Computed values

N on O's site with added F near the interface of amorphous HfO2 on amorphous In2O3, 5.5 Å into the amorphous In2O3 from interface 1 | TASK (remark: one site in one model; the glass itself may hold the carrier; includes a wider rearrangement of the stack; an unsure charge correction; its depth differs with its charge; the same calculation in HSE06 missed its lab check) | (+6/+4) charge transition level above the VBM of amorphous In2O3 0.97 eV